With r2SCAN+rVV10 on rescaled r2SCAN geometries, we obtain for interstitial He diffusion in AlNi₃ (space group Pm3̄m, No. 221) (remark: not checked against measurements; run without spin, though r2SCAN would give the crystal moments) a migration barrier for 3D diffusion without ZPE correction of 0.70 eV and an energy barrier to diffusion in 3D with zero-point vibrational energy from r2SCAN of 0.71 eV.
Calculations on interstitial C diffusion in NbN (space group P6̄m2, No. 187) (in its equilibrium configuration C kicks out a host N atom and occupies its site) with RPBE on rescaled r2SCAN geometries (remark: not checked against measurements) yield a migration barrier for 3D diffusion without ZPE correction of 2.81 eV and an energy barrier to diffusion in 3D with zero-point vibrational energy from r2SCAN of 2.77 eV.
Calculations on interstitial Cl diffusion in HfN (space group Fm3̄m, No. 225) (in its equilibrium configuration Cl kicks out a host N atom and occupies its site) with r²SCAN (remark: not checked against measurements; the small cell strains the interstitial, raising its energy; the small cell strains the saddle, raising its energy) yield a migration barrier for 3D diffusion without ZPE correction of 2.02 eV and a ZPE-corrected migration barrier for 3D diffusion of 2.02 eV.
With r²SCAN, we obtain for interstitial Cl diffusion in AlTiN₂ (space group I4₁/amd, No. 141) (in its equilibrium configuration Cl kicks out a host N atom and occupies its site) (remark: not checked against measurements; the small cell strains the interstitial, raising its energy; the small cell strains the saddle, raising its energy; a lower path may have been missed) a migration barrier for 3D diffusion without ZPE correction of 3.95 eV and a ZPE-corrected migration barrier for 3D diffusion of 3.94 eV.
With r2SCAN+rVV10 on rescaled r2SCAN geometries, we obtain for interstitial Cl diffusion in Mo₃Si (space group Pm3̄n, No. 223) (remark: not checked against measurements; one hop wasn't confirmed by a DFT saddle, so a barrier may be higher) a migration barrier for 3D diffusion without ZPE correction of 0.29 eV and an energy barrier to diffusion in 3D with zero-point vibrational energy from r2SCAN of 0.28 eV.
With RPBE on rescaled r2SCAN geometries, we obtain for interstitial He diffusion in Al₃Ni₂ (space group P3̄m1, No. 164) (remark: not checked against measurements) a migration barrier for 3D diffusion without ZPE correction of 3.81 eV and an energy barrier to diffusion in 3D with zero-point vibrational energy from r2SCAN of 3.78 eV.
Calculations on interstitial O diffusion in Ta₂C (space group P3̄m1, No. 164) with r2SCAN+rVV10 on rescaled r2SCAN geometries (remark: not checked against measurements) yield a migration barrier for 3D diffusion without ZPE correction of 4.78 eV and an energy barrier to diffusion in 3D with zero-point vibrational energy from r2SCAN of 4.72 eV.
With RPBE on rescaled r2SCAN geometries, we obtain for interstitial B diffusion in Ti₂N (space group P4₂/mnm, No. 136) (remark: not checked against measurements) a migration barrier for 3D diffusion without ZPE correction of 2.48 eV and an energy barrier to diffusion in 3D with zero-point vibrational energy from r2SCAN of 2.46 eV.
With r2SCAN+rVV10 on rescaled r2SCAN geometries, we obtain for interstitial P diffusion in TiSi (space group Pnma, No. 62) (remark: not checked against measurements) a migration barrier for 3D diffusion without ZPE correction of 2.25 eV and an energy barrier to diffusion in 3D with zero-point vibrational energy from r2SCAN of 2.24 eV.